According to PBEsol, tetragonal ZrO2 (uniaxially strained by +0.8% along [100]) has a lowest optical phonon frequency at Γ (imaginary shown as negative) of 96.69 1/cm, a relative permittivity εr (electronic contribution, averaged over directions) of 5.596 and an isotropically averaged refractive index n(λ → ∞) of 2.366. Experiment gives ZrO2 (tetragonal, P42/nmc) a refractive index of 2.05 (film, visible region, approximate). Experiment gives unstrained ZrO2 (tetragonal, P42/nmc) an electronic permittivity of 4.9 (orientation average).
According to PET-OMAD-S (machine-learned potential), Y2Sc2InN5 in I4/mmm has a lowest optical phonon frequency at Γ (imaginary shown as negative) of 98.83 1/cm.